Simulation summary

With ωB97X-D3(BJ), we obtain for gaseous HfCl(OH)3⁺ (doublet, cation of: chlorotrihydroxohafnium) a largest O–Hf–O bond angle of 117 °.
Calculations on lone niobium atom on a free-standing one-layer 1H-WS2 membrane with a small pore of two neighbouring missing S columns with RPBE on r²SCAN+rVV10 geometries (remark: not checked against measurements; leaving the opening costs more) yield a ΔE‡ for passage through the sheet, relative to the landing site of 2.83 eV.
With harmonic transition-state theory on r²SCAN+rVV10//rev-vdW-DF2, we obtain for the reaction CHC* → C2* + H* on Si-terminated ZrSi2(021) (axes c < a < b) (remark: the same calculation in rev-vdW-DF2 missed its lab check on barriers) a log10 k_fwd (s⁻¹) at 200 °C of 1.0, a log10 k_fwd (s⁻¹) at 300 °C of 3.1, a log10 k_fwd (s⁻¹) at 400 °C of 4.7 and a log₁₀(k_−1/s⁻¹), reverse step, per site with θ = 1 for each reacting adsorbate, T = 300 °C of 0.5.
With HSE06 on r²SCAN geometries, we obtain for an O atom (bonded to 1 In, 1 Ga and 2 Zn at 1.93 to 2.21 Å) in amorphous 5:1:3 indium-gallium-zinc oxide (undefected host, quenched structure no. 3) (remark: such values missed their lab check; a learned potential made the glass) a nuclear quadrupole coupling constant C_Q of ¹⁷O of 2.12 MHz.
With rev-vdW-DF2, we obtain for the band of the symmetric C-H stretch of CH3 bonded to N (6 modes per cell) at the reacting site after the step O-H* + Hf(NMe2)4 → O-Hf(NMe2)3* + HNMe2 on Ge(100)-(2×1):H,OH (one of each per dimer, OH at the same end of every dimer in a row) (simulation cell of 1.3 nm²) (remark: the product may have lower forms) a bond length averaged over the stretching bonds of 1.110 angstrom.
With PBE0-D3(BJ)//ωB97X-D3(BJ), we obtain for the gas-phase ion-pair formation e⁻ + IrMe(CO)3 → IrMe(CO)2⁻ + CO⁺ + e⁻ (remark: not checked against measurements) a 0 K thermochemical limit for the reaction of 14.28 eV.
Calculations on an In atom (bonded to 5 O; 2.53 Å from the defect) at an O vacancy (charge 0; the missing O was bonded to 1 In, 1 Ga and 1 Zn; nearest metals Zn at 1.6 Å, Ga at 1.8 Å, In at 2.5 Å, Zn at 2.6 Å and In at 3.1 Å) in low-density non-crystalline InGaZnO4 (mass density 5.24 g/cm³) with HSE06 on r²SCAN geometries (remark: such values missed their lab check, which had only other elements; a learned potential made the glass) yield a quadrupole coupling constant C_Q of ¹¹⁵In of -379 MHz.
With ωB97M-V//ωB97X-D3(BJ), we obtain for the gas-phase dissociation GaH2(NEtMe) → GaH(NEtMe) + H (remark: not checked against measurements) a 0 K bond dissociation energy of 3.48 eV.
Calculations on 4H-SiC (P63mc) with a substitutional In concentration of 1.0×10²¹/cm³ (2.08% of C lattice sites) (neutral dopant in a periodic supercell, hexagonal site with 4 Si neighbors, undoped r2SCAN lattice parameters, 3m site symmetry, without SOC) with TASK on r²SCAN geometries (remark: not checked against measurements; another form is close in energy, and other methods may prefer it) yield a calculated mean energy of the second-lowest minority-spin In p level in the gap (above the valence band edge) of 1.88 eV, a calculated bottom of the second-lowest minority-spin In p level in the gap (above the valence band edge) of 1.77 eV, a calculated top of the second-lowest minority-spin In p level in the gap (above the valence band edge) of 1.96 eV, a filling of the second-lowest minority-spin In p level in the gap of 50 % and a share on In of the second-lowest minority-spin In p level in the gap of 32 %.
With ωB97M-V//ωB97X-D3(BJ), we obtain for gaseous Ge(SiH3)2 (name: bis(silyl)germanium) a Ge 4p character of the orbital vacated on vertical ionization of 53 %, a Si 3p character of the orbital vacated on vertical ionization of 16 %, a Ge 4s character of the orbital vacated on vertical ionization of 14 %, a H 1s character of the orbital vacated on vertical ionization of 12 %, a proportion of the orbital vacated on vertical ionisation lying outside the occupied shells of the free atoms of 4 % and a root-mean-square (RMS) radius of the orbital from which the electron is removed in vertical ionization of 2.0 angstrom.
Calculations on gaseous AsH(OH)⁻ (singlet, anion of: hydrido(hydroxo)arsenic) with ωB97X-D3(BJ) yield a zero-point vibrational energy of 0.536 eV.
With r²SCAN + Boltzmann transport, we obtain for CaPt5 in P6/mmm, No. 191 (remark: this method missed its lab check) an electron-phonon resistivity at 295 K along [100] of 20.6 uOhm cm, a c-axis phonon-limited resistivity at 295 K of 13.4 uOhm cm and a direction-averaged phonon-limited resistivity at 295 K of 17.5 uOhm cm.
With ωB97M-V/SMD//B3LYP-D4, we obtain for the second transition state in the aqueous cleavage of the Si-O bond of SiF3-OSi(OH)3 (a cluster model of SiO2) by water (helped by ethylenediamine) (3 further explicit waters, etchant at 1 mol/L, associative path; at this point: 2 H transfers) a Si(central)–O(leaving) Wiberg index of 0.70, an intrinsic atomic orbital partial charge on the central silicon atom of 2.02 e and an IAO charge q(O) of the leaving atom of -1.04 e.
Calculations on a hydrogen interstitial in w-aluminum nitride (charge state +1, free-carrier scattering neglected, defect concentration 1 × 10²⁰ cm⁻³, directionally averaged) with PBEsol (partly with r²SCAN force constants) + T-matrix and Boltzmann transport (remark: the same calculation in r2SCAN missed its lab check on dopants that give free carriers; the defect's scattering is probably a little low; rough, as an atom is too loosely held to be harmonic) yield a LTC at 300 K with a 20 nm boundary MFP of 27.3 W/(m K), a LTC at 300 K with a 100 nm boundary MFP of 56.8 W/(m K) and a LTC at 300 K with a 1000 nm boundary MFP of 88.7 W/(m K).
Calculations on the reaction Ru(cod)(CO)* → Ru(cod)* + CO* on Ru(0001) (cod: 1,5-cyclooctadiene) with optB88-vdW//rev-vdW-DF2 (remark: this method puts whole depositions too far uphill) yield a reaction energy relative to isolated adsorbed species, without coadsorbate interactions of 0.15 eV.
Calculations on gaseous WSF⁺ (triplet, cation of: fluorosulfidotungsten) with ωB97X-D3(BJ) yield a zero-point vibrational energy of 0.098 eV.
Calculations on solid C3H9Cl3N2Si (SMILES CN(C)N(C)[Si](Cl)(Cl)Cl) (crystal of discrete molecules packed in P21/c, 4 f.u. in the primitive cell) with PBE0-D4//rev-vdW-DF2 (remark: the same calculation in rev-vdW-DF2 missed its lab check on differences between like compounds; melting and decomposition are ignored) yield a log10 vapour pressure (Pa) at -25 °C of 0.8, a log10 vapour pressure (Pa) at 25 °C of 3.2, a log10 vapour pressure (Pa) at 75 °C of 4.9 and a subl. temp. (VP = 1 mmHg) of 274 K.
With r²SCAN with HSE06 band edges, we obtain for Cr on Si's site in Si2ON2 in Cmc21 (remark: such peaks were too low in GaN; this method missed its lab check on levels) an E_em (radiative h⁺ capture, initial charge -1) of 2.63 eV.
With r2SCAN, we obtain for an In atom (bonded to 6 O at 2.08 to 2.24 Å) in amorphous In-Ga-Zn oxide (In:Ga:Zn = 5:1:6) (defect-free, quenched sample 3) (remark: such values missed their lab check, which had only other elements; a learned potential made the glass) a quadrupole coupling constant C_Q of ¹¹⁵In of -87 MHz and a quadrupolar asymmetry parameter η_Q of 0.46.
Calculations on (2,4-dimethylpentadienyl)(ethylcyclopentadienyl)ruthenium adsorbed on a full inhibitor layer of bis(dimethylamino)dimethylsilane (bound by SiMe2(NMe2)2 → SiC4H12N* + C2H6N*; 1.1 per nm²), less one molecule per cell, on bare TiN(100) (1.78 nm² cell) with r²SCAN+rVV10 (remark: its electronic state is in doubt) yield a closest H···Ti contact, H of the molecule to Ti of the surface of 2.52 angstrom, a precursor Ru height above the top non-hydrogen atom of the undisturbed layer of 1.6 angstrom and a net molecular charge in the adsorbed state (Bader partitioning) of -0.08 e.
Calculations on the gas-phase reaction Si(OCH3)3(CH2CH2CH3) + Si(OH)2(OSiH3)2 → Si(OCH3)2(CH2CH2CH3)(OSi(OH)(OSiH3)2) + CH3OH (second reactant: a molecular model of a geminal silanol; surface modeled: silica) with PW6B95-D3(BJ)//ωB97X-D3(BJ) (remark: not checked against measurements) yield an enthalpy of reaction at 298 K of -41.4 kJ mol⁻¹.
Calculations on the reaction CoCp(CO)2(g) + 2/3 Si3H8(g) → CoSi2(s) + 5/2 C2H2(g) + 2 CO(g) + 8/3 H2(g) with r²SCAN+rVV10//rev-vdW-DF2 (remark: this method missed its lab check, putting depositions too far uphill) yield a ΔE_el for the reaction of 5.44 eV, a free energy of reaction, ΔG_r, at 200 °C and a partial pressure of 1 bar for each gas of 1.52 eV, a free energy of reaction, ΔG_r, at 300 °C and a partial pressure of 1 bar for each gas of 0.80 eV and a free energy of reaction, ΔG_r, at 400 °C and a partial pressure of 1 bar for each gas of 0.07 eV.
Calculations on copper on the silicon site in zinc-blende silicon carbide (most stable geometry for each charge state) with HSE06 (remark: the spin is unsure; not checked against measurements) yield a P_min (q = +1, E_F at VBM), lowest principal value of the elastic dipole tensor P_ij (P > 0 for expansion) of -0.7 eV, an intermediate principal value of the elastic dipole tensor (positive = expansive) for charge state +1, Fermi level at the VBM of 6.8 eV and a largest eigenvalue of the defect force-dipole tensor at charge +1, with the Fermi level at the valence band edge (positive when the defect expands the lattice) of 6.8 eV.
Calculations on the dissociation of adsorbed SiHCl3 into adsorbed SiCl3 and adsorbed H on the Ru/Si-terminated (110) surface of CsCl-type RuSi with rev-vdW-DF2 (remark: this method missed its lab check; the path may rise further; it probably has a faster way to split; only an estimate, as no saddle converged) yield an energy barrier for the surface reaction from the adsorbed initial state of 0.03 eV and an energy of the activated complex relative to the reactant in the gas phase of -0.36 eV.
With r²SCAN+rVV10, we obtain for a freestanding (111)-oriented cubic Fm-3m HfO2 thin film with a thickness of 5 cation layers (at -3% biaxial strain, bare, held to its symmetry) (remark: not checked against measurements) a relative energy of the identically strained bulk counterpart (unstrained monoclinic P21/c bulk taken as zero) of 268.1 meV per cation.
Calculations on GaN (wurtzite), Ca content 16.7% and Si content 16.7% of cation sites ((0001) film, -2% epitaxial strain, one Ga32Ca8Si8N48 SQS supercell) with PBEsol (remark: the same calculation in r2SCAN+rVV10 missed its lab check) yield an in-plane optical dielectric constant (perpendicular to c) of 5.72 and an ε_zz^∞ (z ∥ c) of 5.96.
Calculations on a Zn atom (bonded to 4 O; 2.44 Å from the defect) at an O vacancy holding one H (charge +1; as H on metal; the missing O was bonded to 2 In and 2 Zn; nearest metals In at 1.9 Å, Zn at 1.9 Å, In at 2.4 Å, Zn at 2.4 Å and Zn at 3.7 Å) in amorphous 2:1:3 indium-gallium-zinc oxide with LAK on r²SCAN geometries (remark: such values missed their lab check; a learned potential made the glass) yield a ⁶⁷Zn C_Q of 19.8 MHz.
Calculations on a full inhibitor layer of butanoic acid (bound by nPrCOOH → C4H7O* + O* + ½ H2) on bare molybdenum(110) (surface cell area 1.54 nm², 3.9 molecules nm⁻²) with r²SCAN+rVV10 (remark: the first product reacted further) yield a widest pinhole diameter upon removal of the most weakly adsorbed molecule of 2.4 angstrom, a surface coverage θ from the molecules' van der Waals radii of 0.97, a maximum opening diameter of 0.7 angstrom and a mean z_top of the molecules above the surface of 5.7 angstrom.
With r2SCAN, we obtain for LiTaO3 (lithium tantalate) in R3c, No. 161 (LiNbO3-type, uniaxial compression along [10-10], other stress components relaxed) (remark: on a k-mesh that may miss the band edges) a calculated band gap at 10% compressive strain of 4.14 eV, a calculated band gap at 12% compressive strain of 4.03 eV, a calculated band gap at 14% compressive strain of 3.87 eV and a calculated band gap at 16% compressive strain of 3.66 eV.
With r²SCAN+rVV10, we obtain for HNEt2 adsorbed on Si(100)-(2×1), with one H on each dimer atom (molecularly adsorbed at 0.85 per nm²) a surface preparation energy (distortion to the adsorption geometry) of 0.01 eV, a molecular deformation energy on adsorption of 0.00 eV, a ΔE_int of the deformed adsorbate and slab of -0.36 eV and a nonlocal correlation contribution to the adsorption energy (dispersion) of -0.27 eV.
With LAK on r²SCAN geometries, we obtain for an O atom (neighbours Ga at 1.89 Å (which has 4 O), In at 2.22 Å (5 O), In at 2.23 Å (5 O), In at 2.44 Å (6 O); 1.75 Å from the defect) at an O vacancy (charge +2; the missing O was bonded to 2 In and 1 Ga; nearest metals Ga at 2.0 Å, In at 2.0 Å, In at 2.9 Å, In at 3.4 Å and Ga at 3.5 Å) in amorphous 1:2:1 indium-gallium-zinc oxide (remark: such values missed their lab check; a learned potential made the glass; includes a lasting rearrangement of the glass) a nuclear quadrupole coupling constant C_Q of ¹⁷O of 2.90 MHz and a quadrupolar asymmetry parameter η_Q of 0.62.
With PBE0-D3(BJ)/SMD//B3LYP-D4, we obtain for the breaking of the silicon-silicon bond in SiH2(OH)-SiH3 (a molecular model of silicon) by liquid water (direct mechanism in pure water, no adduct, 3 extra explicit H2O) (remark: this method missed its lab check) a ΔG(separated reactants → reactant complex) at 25 °C of 8.5 kJ mol⁻¹, a ΔG(TS1) vs. separated reactants (Si-O forms, Si-Si breaks, H transfer, 25 °C) of 101.2 kJ mol⁻¹, a ΔG of the intermediate vs. separated reactants (bond broken, new group bound to the center, 25 °C) of 76.3 kJ mol⁻¹ and a Gibbs free energy of the product complex relative to the separated reactants at 25 °C of -75.5 kJ mol⁻¹.